(11-20)-oriented Ta1 Ti1 W1 surface (No. 156), d_slab = 9.0 Å / HSE12s / DOS near EF (about ±0.2 eV) 0.824 states/eV per atom
Sc4HfAl2 (R-3m), (0001) surface, 7.3 Å film / r²SCAN / DOS near EF (about ±0.2 eV) 1.472 states/eV per atom
ScRhAs (P-62m), (10-10) surface, 11.4 Å film / r²SCAN / DOS near EF (about ±0.2 eV) 0.634 states/eV per atom
FeCo6Ga3 (P21/m), (010) surface, 6.0 Å film / r²SCAN / DOS near EF (about ±0.2 eV) 0.556 states/eV per atom / degree of spin polarisation around EF -27.54 % / maximum site-projected spin moment 3.130 μB
Ag5 Zr1 (No. 12) / SCAN+rVV10 / DOS near EF (about ±0.2 eV) 0.452 states/eV per atom
(0 1 0)-oriented Al1 V3 surface (No. 65), d_slab = 8.5 Å / WC / DOS near EF (about ±0.2 eV) 0.987 states/eV per atom
(1 1 0)-oriented Al2 Mo1 Rh3 surface (No. 123), d_slab = 8.1 Å / r²SCAN / DOS near EF (about ±0.2 eV) 0.564 states/eV per atom
SrPd4Si4 (I4/m), (101) surface, 8.0 Å film / PBEsol / DOS near EF (about ±0.2 eV) 0.393 states/eV per atom
Ir5 Rh4 (No. 71) / PBEsol / DOS near EF (about ±0.2 eV) 1.031 states/eV per atom
rock-salt YSb / HSE12 / DOS near EF (about ±0.2 eV) 0.077 states/eV per atom
(11-20)-oriented Ba2 Ga3 Si1 surface (No. 187), d_slab = 6.5 Å / PBEsol / DOS near EF (about ±0.2 eV) 0.780 states/eV per atom
(0 1 0)-oriented Cr2 Fe1 S4 surface (No. 12), d_slab = 6.2 Å / PBEsol (remark: doubtful) / DOS near EF (about ±0.2 eV) 0.736 states/eV per atom / degree of spin polarisation around EF -38.32 % / maximum site-projected spin moment 1.736 μB